First-principles data

formula; system; theory; remark; result
pristine (-111) facet of m-HfO2; "F atom (bonded to Hf of the surface; F-surface Hf 2.03 Å) of reacted NF3 (split into NO (with O from the slab, with no bond to the surface) and 3 × F (on Hf)), surface coverage 0.76 nm⁻²"; PBEsol ΔSCF on r2SCAN+rVV10 geometries; "not checked against measurements; other products may be lower"; ΔBE(F 1s) vs. F bonded to N in NF3(g) -5.53 eV
α-Al2O3 (0001) (hydroxylated, bridging OH: 15.3 nm⁻²); "F atom (bonded to Ti; accepting 2 H bonds from O; one of 2 alike) of intact adsorbed TiF4, surface coverage 0.73 nm⁻²"; r2SCAN ΔSCF on r2SCAN+rVV10 geometries; not checked against measurements; "ΔBE(F 1s) vs. F bonded to Ti in TiF4(g) -3.72 eV; initial-state contribution to the F 1s core-level shift relative to F bonded to Ti in gas-phase TiF4 -2.53 eV; final-state contribution to the F 1s core-level shift relative to F bonded to Ti in gas-phase TiF4 -1.19 eV"